{"formula": "asymmetric 19.1° tilt grain boundary about [0001], (2 -3 1 0)/(1 -1 0 0) in hcp Ru", "xc": "r2SCAN meta-GGA", "remark": "not checked against measurements", "grain-boundary energy γ_GB [J m⁻²]": 2.02}